DFT results

We ran r2SCAN+rVV10 on CoCp2 adsorbed on Ru(0001), with a quarter layer of O in hcp hollows (2×2) (coverage 0.99 per nm², intact) and found that its surface deformation energy is 0.10 eV, its distortion energy of the adsorbate, E_dist,ads is 0.65 eV, its adsorbate-slab interaction energy, excluding deformation energies is -2.39 eV and its E_c^nl contribution to E_ads is -0.75 eV.